Computed values

Pd5Ge (C2/m) | BEEF-vdW | density of electronic states g(E) within roughly 0.2 eV on either side of the Fermi level: 0.631 states/eV per atom
AgGaTe2 (P3m1), in the InGaTe2 lattice | SOGGA11 | density of electronic states g(E) within roughly 0.2 eV on either side of the Fermi level: 0.712 states/eV per atom
PtGa (P63/mmc) | WC | density of electronic states g(E) within roughly 0.2 eV on either side of the Fermi level: 0.239 states/eV per atom
BaGe3Si (I4mm) | rev-vdW-DF2 | density of electronic states g(E) within roughly 0.2 eV on either side of the Fermi level: 0.391 states/eV per atom